Compound & Case & Theory & Remark & Initial-state O 1s binding energy relative to the average for oxygen in the defect-free film [eV] & Initial-state O 1s core-level binding energy shift relative to the same atom in the defect-free structure [eV] \\
\hline
amorphous-phase InGaZnO4 & O atom (bonded to 1 Ga and 3 Zn; 3.91 Å from the defect) at an O vacancy (charge +2; the missing O was bonded to 2 In and 2 Zn; nearest metals Zn at 2.1 Å, In at 2.3 Å, In at 2.4 Å, Zn at 2.6 Å and Ga at 3.2 Å) & DFT-r2SCAN & not checked against measurements; a learned potential made the glass; without the cell's charged background, about 0.2 eV higher per unit of positive charge; with the core hole its sign may differ & 0.50 & 0.16 \\
amorphous In-Ga-O with In:Ga = 1:1 & O atom (bonded to 3 In and 1 Ga; 2.97 Å from the defect) at an O vacancy (charge 0; the missing O was bonded to 1 In and 2 Ga; nearest metals Ga at 1.4 Å, Ga at 1.6 Å, In at 2.6 Å, In at 3.8 Å and In at 3.9 Å) & DFT-r2SCAN & not checked against measurements; a learned potential made the glass; with the core hole its sign may differ & -0.29 & -0.10 \\